Computed values

BiF4Na (Pmn21, no. 31)
functional: HSE06
enthalpy of formation: -2.58 eV/atom

BaS4SeTh2 (I4/mcm, no. 140)
functional: r²SCAN
enthalpy of formation: -2.27 eV/atom

NaNbSe2 (P63/mmc, no. 194)
functional: optB86b-vdW
enthalpy of formation: -1.05 eV/atom

B2O3 (P63/m, no. 176)
functional: r2SCAN+rVV10
enthalpy of formation: -2.53 eV/atom
observed: B2O3 (phase not stated): formation enthalpy = -1260 kJ/mol (298 K)

PRhSc (Pnma, no. 62)
functional: GGA-PBE
enthalpy of formation: -1.31 eV/atom

AsCsF7Sb (P21, no. 4)
functional: r2SCAN+D3
enthalpy of formation: -2.55 eV/atom

F3La (P63/mmc, no. 194)
functional: rev-vdW-DF2
enthalpy of formation: -4.29 eV/atom
observed: F3La (P-3c1): formation enthalpy = -1699.5 kJ/mol, or -4.4036 eV/atom (298 K)

C2TiW (R-3m, no. 166)
functional: r2SCAN+rVV10
enthalpy of formation: -0.53 eV/atom

CsNiO2 (C2/c, no. 15)
functional: r²SCAN
enthalpy of formation: -1.31 eV/atom

Cs2I6Pd (I4/mmm, no. 139), NM calculation
functional: r2SCAN+rVV10
enthalpy of formation: -0.93 eV/atom

diamond cubic Si (Fd-3m, no. 227)
functional: r²SCAN
enthalpy of formation: 0.00 eV/atom

Rb2NaNiF6 (I4/mmm)
functional: r2SCAN+U
enthalpy of formation: -2.67 eV/atom

GaMnO4Rb2 (I-4, no. 82)
functional: GGA-PBE
enthalpy of formation: -1.65 eV/atom

KNbO6Y2 (Pnnm, no. 58)
functional: r²SCAN
enthalpy of formation: -3.25 eV/atom

cubic HfO2 (Fm-3m, no. 225)
functional: r²SCAN
enthalpy of formation: -3.72 eV/atom
observed: HfO2 (monoclinic, P21/c): formation enthalpy = -1140 kJ/mol (298 K)

BaSrF4 (R-3m)
functional: vdW-DF3-opt2
enthalpy of formation: -4.07 eV/atom